When SiHCl3* → SiHCl2* + Cl* on I-precovered, Si-terminated tetragonal MoSi2(112) (5.6 I/nm²) (slab area 1.24 × 10⁻¹⁴ cm² per cell) is calculated with RPBE//rev-vdW-DF2 (remark: the barrier may be too high, as the path starts above the reactants' lowest state; the surface itself rearranges; the layer rearranges into a higher form than its reference, and a lower one may exist; the search may have missed a lower arrangement of the layer), the energy of the transition state relative to the gas-phase reactant is 3.11 eV.

When an In atom (bonded to 6 O at 2.15 to 2.41 Å; bonded to the added O; 0.6 Å into the amorphous InGaZn4O7 from the interface) at interstitial O (charge 0; 2.5 Å into the amorphous InGaZn4O7 from the interface) in a stack of amorphous InGaZn4O7 capped with amorphous Al2O3 is calculated with HSE (remark: one small model of the interface; includes a wider rearrangement of the stack; atoms move off their sites), the intrinsic-atomic-orbital (IAO) charge of In (ground state) is 1.25 e.

When Ga on Si's site next to interstitial Li in α-quartz SiO2 (space group P3221) (charge +1, spin 1/2, about C1 symmetry, nucleus: Si with 4 O at 1.60 to 1.64 Å, 3.8 Å from the atom with the most spin) is calculated with PBEsol on HSE06 geometries (remark: HSE06, which gave the structure, may spread the hole too far; the isotropic part lacks core polarization), the isotropic ²⁹Si hyperfine coupling a is 5.20 MHz and the axial ²⁹Si hyperfine coupling b (A∥ = a + 2b) is -0.36 MHz.

We ran RPBE//rev-vdW-DF2 on adsorbed SiH2I2 on the Si-terminated (111) surface of C54-phase TiSi2 at a CH3CH(CH3)O precoverage of 4.4 nm⁻² (slab area 1.36 × 10⁻¹⁴ cm² per cell) (remark: the same calculation in rev-vdW-DF2 missed its lab check on clean surfaces; the surface itself rearranges; the layer rearranges into a lower form than its reference; an adsorbed state may be short-lived; the search may have missed a lower arrangement of the layer) and found that its adsorption energy (negative if bound) is 0.19 eV.

We ran LAK on r2SCAN geometries on a Ga atom (bonded to 4 O; 3.64 Å from the defect) at an O vacancy (charge +2; the missing O was bonded to 2 In, 1 Ga and 1 Zn; nearest metals Ga at 2.0 Å, In at 2.1 Å, Zn at 2.2 Å, In at 2.2 Å and In at 3.4 Å) in amorphous mixed oxide of indium, gallium and zinc in the atomic proportions 3:2:1 (remark: such values missed their lab check; a learned potential made the glass) and found that its quadrupole coupling C_Q of ⁷¹Ga is 13.6 MHz.

We ran G0W0@ωB97X-D3(BJ)//ωB97X-D3(BJ) on gaseous FeCp(CO)2 (name: dicarbonyl(cyclopentadienyl)iron) (remark: not checked against measurements) and found that its binding energy of occupied level 25 (counted from the highest, with levels of like energy grouped) is 34.2 eV.

When cadmium diffusing by the vacancy mechanism in Ni2Al3 (space group P-3m1, no. 164) (occupying the Al lattice site, associated with a missing Al atom) is calculated with r²SCAN, the Bader charge of Cd (at the transition state) is -0.18 e, the magnetic moment of Cd (at the transition state) is 0 μB, the relaxation volume (at the transition state) is 3.7 Å³, the shortest Cd-Ni distance (at the transition state) is 2.51 Å and the shortest Cd-Al distance (at the transition state) is 2.73 Å.

We ran LAK on r2SCAN geometries on an H atom (neighbours Ga at 1.69 Å (which has 3 O), Zn at 1.83 Å (4 O); nearest O at 2.60 and 2.81 Å) at an O vacancy holding one H (charge 0; as H on metal; the missing O was bonded to 1 Ga and 2 Zn; nearest metals Ga at 1.7 Å, Zn at 2.0 Å, Zn at 2.1 Å, Ga at 2.9 Å and Zn at 3.3 Å) in amorphous ternary oxide containing gallium and zinc in a mole ratio of 1 to 1 (remark: a learned potential made the glass; it may ionize in a larger cell; this form is never the stable one in HSE06) and found that its net s spin on the atom (in its PAW sphere) is 0.028 electrons.

We ran r²SCAN on an O atom (bonded to 1 In and 2 Ga; 2.95 Å from the defect) at an O vacancy with one H 3.2 Å away (charge -1; as H on metal; the missing O was bonded to 2 In, 1 Ga and 1 Zn; the metals nearest to the vacant site are Ga at 1.5 Å, In at 1.9 Å, In at 2.1 Å, Ga at 3.7 Å and In at 3.8 Å) in amorphous mixed oxide of indium, gallium and zinc in the atomic proportions 4:1:1 (remark: not checked against measurements; a learned potential made the glass; it may ionize in a larger cell; metals trap two of the electrons, and in HSE06 such forms are almost never as stable as charge +1; includes a lasting rearrangement of the glass; without the cell's charged background, about 0.2 eV higher per unit of positive charge; with the core hole its sign may differ) and found that its initial-state O 1s binding-energy shift (relative to its element's mean in the defect-free film) is 0.21 eV and its initial-state O 1s binding-energy shift (relative to the same atom without the defect) is -0.04 eV.

When an O atom (bonded to 2 In and 1 Zn; 3.99 Å from the defect) at an O vacancy holding one H (charge -1; as H on metal; the missing O was bonded to 4 In; nearest metals In at 1.7 Å, In at 1.9 Å, In at 2.6 Å, In at 2.6 Å and In at 4.0 Å) in amorphous In-Ga-Zn oxide (In:Ga:Zn = 10:1:1) is calculated with r²SCAN (remark: such values missed their lab check; a learned potential made the glass; it may ionize in a larger cell; metals trap two of the electrons, and in HSE06 such forms are almost never as stable as charge +1), the quadrupole coupling C_Q of ¹⁷O is 2.94 MHz and the field-gradient asymmetry η is 0.57.

When V_Al near the interface of coherently strained Al0.5Ga0.5N on GaN(0001) (interface 2: N-polar GaN(000-1) in contact with Al0.5Ga0.5N, site 1.0 Å into Al0.5Ga0.5N with 4 N neighbours) is calculated with HISS (remark: one site in one model; the defect moves or rebonds away from this site; not converged with the cell's size; a broken-symmetry spin state; the same calculation in HSE06 missed its lab check), the effective correlation energy U (charge +2) is -0.92 eV.

When a Ga atom (bonded to 4 O at 1.79 to 1.89 Å) (the higher in coupling of 2 such) in amorphous In-Ga oxide (In:Ga = 1:5) (defect-free, quenched sample 6) is calculated with HSE06 on r2SCAN geometries (remark: such values missed their lab check; a learned potential made the glass), the quadrupole coupling C_Q of ⁷¹Ga is 25.6 MHz.

When MoCl4 adsorbed on the Mo(321) surface precovered with 5.4 × 10^14 Si atoms/cm² (slab area 1.11 × 10⁻¹⁴ cm² per cell) is calculated with RPBE//rev-vdW-DF2 (remark: the same calculation in rev-vdW-DF2 missed its lab check on clean surfaces; it may split as it lands), the adsorption energy (negative if bound) is -1.88 eV.

When the band of the bend of SiH bonded to three Si (the higher in wavenumber of 2 such; one mode per cell) beside the reacting site before the step SiH3CH3(g) → SiH2CH3* + H* (at two bonded surface atoms (bare Si and bare Si)) on otherwise H-covered Si(110) (1.3 nm² cell) is calculated with r2SCAN+rVV10 (remark: not checked against measurements), the infrared intensity (per cell, field normal to the surface) is 0.3 km/mol.

We ran HSE on the silicon–zirconium complex (Si_Hf–Zr_Hf) in monoclinic HfO2 (charge +1, spin 1/2, about C1 symmetry, nucleus: Si with 5 O at 1.70 to 1.89 Å, part of the defect, 2.76 Å from the atom with the most spin) (remark: the isotropic part lacks core polarization) and found that its isotropic ²⁹Si hyperfine coupling a is 16.1 MHz and its axial ²⁹Si hyperfine coupling b (A∥ = a + 2b) is -0.50 MHz.

We ran rev-vdW-DF2 on the activated complex for boron diffusion into the (0001) face of Ti5Si3 terminated by silicon and titanium (2.1 B atoms per nm², between the lowest-energy site up to 2.15 Å below the surface and the lowest-energy site 2.15–4.3 Å below it) and found that its height of B above the clean surface's top atoms is -2.61 Å, its distance from B to the nearest Ti is 2.08 Å and its Bader charge of B is -1.23 e.

We ran HSE06+D3(BJ)//r2SCAN+rVV10 on a 6-atom Mn cluster on monolayer MoSe2 (lowest form found, unreacted with the surface) (remark: the same calculation in r2SCAN+rVV10 missed its lab check; the program warned about an electronic state; its magnetic state differs between methods) and found that its binding energy per atom against isolated adatoms (positive if bound) is 0.66 eV and its binding energy per atom against free atoms (positive if bound) is 1.46 eV.

When the germanium–hafnium complex (Ge_Al–Hf_Al) in AlN (net charge -2 e) is calculated with r²SCAN (remark: such values missed their lab check), the initial-state N 1s binding-energy shift from the perfect crystal (one atom 2.1 Å from the defect's centre) is -2.32 eV, the initial-state N 1s binding-energy shift from the perfect crystal (one atom 2.2 Å from the defect's centre) is -0.88 eV, the initial-state N 1s binding-energy shift from the perfect crystal (mean over 2 atoms 2.7 Å from the defect's centre) is -1.08 eV, the initial-state N 1s binding-energy shift from the perfect crystal (one atom 3.0 Å from the defect's centre) is -0.88 eV, the initial-state N 1s binding-energy shift from the perfect crystal (one atom 3.1 Å from the defect's centre) is -0.99 eV and the initial-state N 1s binding-energy shift from the perfect crystal (one atom 3.4 Å from the defect's centre) is -1.36 eV.

We ran DLPNO-CCSD(T)/CBS//B3LYP-D4 plus ωB97M-V/SMD solvation on the H2O + Si(OH)3(SiH2SiH3) reaction yielding Si(OH)4 + Si2H6 in water (solutes in molecular (undissociated) form, 1 M in pure water, implicit solvation only) (remark: checked against only a few measurements) and found that its Gibbs energy of reaction at 25 °C is -123.1 kJ/mol.

When inward hopping of S at the Si termination of IrSi(011) (axes b < a < c, 1.3 S atoms/nm², from its most stable site on the surface to that up to 2.15 Å deep) is calculated with rev-vdW-DF2 (remark: not checked against measurements; a whole plane shifted sideways, so it may depend on the slab's size; a lower route may have been missed; the saddle leads to a state with a displaced host atom), the overall barrier (without zero-point energy) is 4.24 eV, the zero-point correction to the barrier is -0.01 eV and the rate prefactor (300 °C) is 3.9e+12 s⁻¹.

When the reaction W-O + HCl → W-Cl + H-O of one molecule with one W-O bond in amorphous WO3 (at one 1.7 Å bond picked for a low transition state, with the attacked W bonded to 5 O, and the leaving O to 1 W) is calculated with rev-vdW-DF2 on r2SCAN+rVV10 geometries (remark: not checked against measurements; a learned potential made the glass; its cells are open ones, with large voids; the search is unsure in glasses with a metal), the energy of the molecule beside the bond before it reacts (relative to the free gas and the empty glass) is -0.32 eV.

When an F atom (bonded to C, and to Ru of the surface) of intact adsorbed CF2 on (2×2)-O/Ru(0001) (0.25 ML, hcp hollow) (adsorbed at a surface density of 0.99 × 10¹⁴ per cm²) is calculated with r2SCAN ΔSCF on r2SCAN+rVV10 geometries (remark: its lab check passed, but had no case like this; at best metastable, as a reacted form is lower), the core-level F 1s binding energy (from the Fermi level, calibrated to one measured line) is 685.41 eV.

We ran r2SCAN+rVV10 on a shorted KNbO3-based FeCAP (P4mm phase, (001) orientation) with Fe(001) electrodes (17 cation layers ending in KO, bcc Fe electrodes coherently strained to the film, ideal abrupt interfaces, single-domain, layers numbered in the direction of P) (remark: not checked against measurements) and found that its mean cation Bader charge in cation plane 13 is 0.83 e, its mean cation Bader charge in cation plane 14 is 2.86 e, its mean cation Bader charge in cation plane 15 is 0.83 e, its mean cation Bader charge in cation plane 16 is 2.81 e and its mean cation Bader charge in cation plane 17 is 0.78 e.

When brittle cleavage along a (10-10) sheet of V solutes occupying Ta lattice sites in TaN (space group P-6m2, no. 187) (WC-type, V at 2.95 atoms/nm² (1 per 4 primitive cells of the plane), neutral cell, cleavage between planes 1.70 Å apart, N outermost on one fracture face and Ta on the other) is calculated with PBEsol on rescaled r2SCAN geometries (remark: not checked against measurements; may be of another magnetic state; the clean faces are a reconstruction, which may need heat to form), the change in the relaxed work of separation per V atom (its segregation energy from the crystal to the new surface, negative if it embrittles) is 0.20 eV, the relative change in the relaxed work of separation (from the pure crystal's) is 2.3 % and the relaxed work of separation (both faces together) is 4.29 J/m².

When TiO2(001) (anatase, initially bare) after HF adsorption to a surface coverage of 1.6 per square nanometer (periodic surface cell, 1.28 nm² in area) is calculated with r2SCAN+rVV10 (remark: a rebuilt layer, which a real surface needn't reach; from a provisional projection; the starting surface has a lower form), the mean ICOHP of the intact back bonds to Ti before the modification (surface O bonded to 1 H of the added atoms) is -7.91 eV and the mean ICOHP of the intact back bonds to Ti after the modification (surface O bonded to 1 H of the added atoms) is -7.10 eV.

We ran r2SCAN with HSE06 band edges on Nb on Ga's site in GaAl7N8 (space group Cm) (an ordered alloy, in the growth that favours it most, with chemical potentials relative to the elements of -1.36 eV for Nb and -0.01 eV for Ga) (remark: not checked against measurements) and found that its formation energy with Fermi level at valence band top (charge +2) is -2.95 eV, its formation energy with Fermi level at valence band top (charge +1) is -0.09 eV, its formation energy with Fermi level at valence band top (charge 0) is 3.52 eV, its formation energy with Fermi level at valence band top (charge -1) is 8.59 eV, its formation energy with Fermi level at valence band top (charge -2) is 14.48 eV and its formation energy with Fermi level in mid gap is 2.28 eV.

When RhSi (space group P213, no. 198) (B20 structure, loaded in tension along [110] under uniaxial stress) is calculated with GGA-PBEsol, the true tensile stress (at 12.5% tensile strain) is 17.5 GPa, the true tensile stress (at 12.8% tensile strain) is 17.0 GPa, the true tensile stress (at 13.1% tensile strain) is 16.3 GPa and the true tensile stress (at 13.8% tensile strain) is 13.8 GPa.

When an In atom (bonded to 5 O; to 6 O without the defect; 3.76 Å from the defect) at an O vacancy (charge +2; the missing O was bonded to 2 In and 1 Zn; nearest metals Zn at 2.1 Å, In at 2.5 Å, In at 2.5 Å, Zn at 2.6 Å and In at 3.4 Å) in amorphous In-Zn oxide (In:Zn = 5:1) is calculated with HSE06 on r2SCAN geometries (remark: such values missed their lab check, which had only other elements; a learned potential made the glass), the quadrupole coupling C_Q of ¹¹⁵In is 251 MHz.

When the step P(CH3)2* → PCH3* + CH3* on the (001) surface of η2-CuAl (b < c < a) with Al/Cu termination is calculated with harmonic transition-state theory on RPBE//rev-vdW-DF2, the log10 of the forward rate constant in s⁻¹ (200 °C) is -5.9, the log10 of the forward rate constant in s⁻¹ (300 °C) is -2.5, the log10 of the forward rate constant in s⁻¹ (400 °C) is -0.2 and the log10 of the backward rate constant in s⁻¹ (300 °C, per site at unit coverages) is -5.8.

When a C atom (in C3H9Si; bonded to 3 H and Si; C-Si 1.87 Å) of the adsorbed product of the step SiMe3(NMe2) → SiMe3* + NMe2* on pristine (0001) facet of β-phase Si3N4 (adsorbed at a surface density of 0.67 × 10¹⁴ per cm²) is calculated with r2SCAN ΔSCF on r2SCAN+rVV10 geometries (remark: not checked against measurements; the surface is metastable, as it has a lower form; the product may have lower forms), the core-level C 1s binding-energy shift (relative to C bonded to 3 H and Si in gaseous SiMe3(NMe2)) is 0.10 eV.

We ran RPBE//r2SCAN+rVV10 on the reaction AlMe3 → AlMe2* + Me* (dissociative adsorption) on adsorbate-free Ta(110) (slab model with a 1.23 nm² lateral cell) (remark: r2SCAN+rVV10 missed its lab check on barriers; a barrierless path may exist; a lower path may exist) and found that its activation barrier (from the adsorbed state) is 0.29 eV, its transition-state energy (relative to the separated reactants) is -0.49 eV and its reverse barrier is 0.84 eV.

When the reaction HBr(g) → HBr(surface, split or whole) on pristine rutile SnO2(110) after adsorption of 4.7 HBr/nm² (periodic surface cell, 1.29 nm² in area) is calculated with HSE06//r2SCAN+rVV10 (remark: not checked against measurements; its electronic state is in doubt; sensitive to the slab's thickness), the mean reaction energy (from zero up to this coverage) is -1.77 eV and the mean reaction energy (from 3.1 per nm² up to this coverage) is -1.07 eV.